* rhombohedral NaAg2ScCl6 (R-3, No. 148): HSE06+BSE Eb (lowest direct exciton) 0.991 eV, optical gap (lowest bright exciton) 3.766 eV, n at 589 nm including e–h interaction 2.053
* trigonal Na2TeF6 (P-31m, No. 162): HSE06+BSE Eb (lowest direct exciton) 1.711 eV, optical gap (lowest bright exciton) 3.734 eV, n at 589 nm including e–h interaction 1.686
* rhombohedral Au2TlBiCl6 (R-3, No. 148): HSE06+BSE Eb (lowest direct exciton) 0.685 eV, optical gap (lowest bright exciton) 2.714 eV, n at 589 nm including e–h interaction 2.487
* KAuC2 (P4/mmm): HSE06+BSE Eb (lowest direct exciton) 0.755 eV
* cubic antiperovskite Na3OI: HSE06+BSE Eb (lowest direct exciton) 0.496 eV, optical gap (lowest bright exciton) 2.948 eV, n at 589 nm including e–h interaction 2.152
* trigonal ordered Sc0.25Ga0.25Al0.5N (P3m1, No. 156), -1% strain applied along the [0001] axis: HSE06+BSE Eb (lowest direct exciton) 0.354 eV, optical gap (lowest bright exciton) 4.007 eV, n at 589 nm including e–h interaction 2.412
* cubic BNbO4 (F-43m, No. 216): HSE06+BSE Eb (lowest direct exciton) 2.149 eV, optical gap (lowest bright exciton) 4.551 eV, n at 589 nm including e–h interaction 1.778
* palmierite-type Ba3Nb2O8 (R-3m), -1.6% biaxial strain in the (0001) plane: HSE06+BSE Eb (lowest direct exciton) 1.238 eV, optical gap (lowest bright exciton) 5.125 eV, n at 589 nm including e–h interaction 2.006
* rhombohedral strontium carbonate (SrCO3) (R3m, No. 160), -2.25% (11-20) biaxial strain: HSE06+BSE Eb (lowest direct exciton) 2.172 eV, n at 589 nm including e–h interaction 1.773 [experiment: unstrained SrCO3 (Pnma): refractive index 1.61 (at 589 nm)]
* monoclinic germanium dioxide (GeO2) (Cc, No. 9): HSE06+BSE Eb (lowest direct exciton) 1.212 eV, n at 589 nm including e–h interaction 1.713 [experiment: GeO2 (phase not stated): refractive index 2.016 (at 589 nm, 6-coordinate polymorph)]
* hexagonal sodium hexafluorotitanate (Na2TiF6) (P-62m, No. 189): HSE06+BSE Eb (lowest direct exciton) 2.425 eV, optical gap (lowest bright exciton) 3.755 eV, n at 589 nm including e–h interaction 1.784 [experiment: Na2TiF6 (P321): refractive index 1.419 (at 589 nm, middle principal value)]
* AlNbO4 (F-43m): HSE06+BSE Eb (lowest direct exciton) 2.887 eV, optical gap (lowest bright exciton) 4.159 eV, n at 589 nm including e–h interaction 1.655
* Na2ClBr (P4/mmm): HSE06+BSE Eb (lowest direct exciton) 0.755 eV, optical gap (lowest bright exciton) 5.067 eV, n at 589 nm including e–h interaction 1.839
* LaO2 (C2/m): HSE06+BSE (remark: doubtful) Eb (lowest direct exciton) 1.958 eV, optical gap (lowest bright exciton) 3.390 eV, n at 589 nm including e–h interaction 2.036
* trigonal RbLiGeF6 (P312, No. 149), with the lattice vectors of CsLiGeF6: HSE06+BSE Eb (lowest direct exciton) 3.119 eV, optical gap (lowest bright exciton) 6.141 eV, n at 589 nm including e–h interaction 1.424
* CsClF6 (R-3): HSE06+BSE Eb (lowest direct exciton) 2.957 eV, optical gap (lowest bright exciton) 2.503 eV
* rhombohedral ordered Mg0.5Hg0.5O (R-3m, No. 166): G0W0+BSE Eb (lowest direct exciton) 0.694 eV, n at 589 nm including e–h interaction 2.495
* tetragonal yttrium tantalate (YTaO4) (I-4m2, No. 119), with the lattice vectors of ScTaO4: HSE06+BSE Eb (lowest direct exciton) 0.566 eV, optical gap (lowest bright exciton) 4.139 eV, n at 589 nm including e–h interaction 2.195
* CdBe7S5Se3 (P3m1): HSE06+BSE Eb (lowest direct exciton) 0.430 eV, optical gap (lowest bright exciton) 2.455 eV
* trigonal cesium hexafluorozirconate (Cs2ZrF6) (P-3m1, No. 164), with the lattice vectors of Cs2TiF6: HSE06+BSE Eb (lowest direct exciton) 3.271 eV, optical gap (lowest bright exciton) 6.173 eV, n at 589 nm including e–h interaction 1.647
* rhombohedral CaLa2VO6 (R-3, No. 148): HSE06+BSE (remark: doubtful) Eb (lowest direct exciton) 1.996 eV, optical gap (lowest bright exciton) 2.497 eV
* rhombohedral magnesium titanate (MgTiO3) (R32, No. 155), with the lattice vectors of MgHfO3: HSE06+BSE Eb (lowest direct exciton) 0.496 eV, optical gap (lowest bright exciton) 2.542 eV
* Cs2H2S (I4/mmm), on the lattice of Rb2H2S: HSE06+BSE Eb (lowest direct exciton) 0.595 eV, optical gap (lowest bright exciton) 3.310 eV, n at 589 nm including e–h interaction 2.203
* BaBeGeO4 (Cm), on the lattice of BaBeSiO4: HSE06+BSE Eb (lowest direct exciton) 0.656 eV, n at 589 nm including e–h interaction 1.853
* rhombohedral ordered Rb0.5K0.5Br (R-3m, No. 166): G0W0+BSE Eb (lowest direct exciton) 1.051 eV, optical gap (lowest bright exciton) 6.117 eV, n at 589 nm including e–h interaction 1.639
* Cs2KCuF6 (Fm-3m), -0.8% biaxial strain in the (111) plane: G0W0+BSE Eb (lowest direct exciton) 4.910 eV, optical gap (lowest bright exciton) 4.721 eV
* monoclinic SnSe2O6 (P21/c, No. 14), +2.4% (100) biaxial strain: HSE06+BSE Eb (lowest direct exciton) 0.892 eV, optical gap (lowest bright exciton) 4.401 eV, n at 589 nm including e–h interaction 1.931
* rhombohedral ordered KTa0.5Nb0.5O3 (R3, No. 146): HSE06+BSE Eb (lowest direct exciton) 1.617 eV, optical gap (lowest bright exciton) 4.392 eV, n at 589 nm including e–h interaction 2.023 [experiment: KTa0.5Nb0.5O3 (alloy): refractive index 2.275 (film, at 488 nm)]
* HfO2 (Pca21): HSE06+BSE Eb (lowest direct exciton) 0.582 eV, optical gap (lowest bright exciton) 5.747 eV, n at 589 nm including e–h interaction 2.247 [experiment: HfO2 (phase not stated): refractive index 1.95 (infrared)]
* orthorhombic ordered Mg0.25Cd0.75F2 (Immm, No. 71): HSE06+BSE Eb (lowest direct exciton) 1.111 eV, n at 589 nm including e–h interaction 1.578
* rhombohedral boron nitride, +0.75% (0001) biaxial strain: HSE06+BSE Eb (lowest direct exciton) 0.828 eV, optical gap (lowest bright exciton) 5.143 eV, n at 589 nm including e–h interaction 2.215 [experiment: unstrained BN (cubic, F-43m): refractive index 2.11 (at 500 nm, 298 K); unstrained BN (hBN, P63/mmc): exciton binding energy 149 meV (single crystal, optical absorption and cathodoluminescence)]
* trigonal NaFeO6Cl (P312, No. 149): HSE06+BSE Eb (lowest direct exciton) 1.635 eV, optical gap (lowest bright exciton) 2.420 eV